Calculated properties

[TM] Pd9CuBi2 in P4/mmm, In substituting for Pd (site 4 of 4), 1 in 18: density of states within about 0.4 eV of the Fermi energy = 0.429 states/eV per atom